DFT results

| crystal | symmetry | experiment | theory | result |
|---|---|---|---|---|
| indium monotelluride-II | - | InTe (I4/mcm): formation enthalpy -17.2 kcal/mol (298 K) | r²SCAN+rVV10 | enthalpy of formation -0.39 eV atom⁻¹ |
| Cs2KLuI6 | Fm-3m | - | HSE06 hybrid DFT | theoretical direct gap Eg^dir 4.55 eV |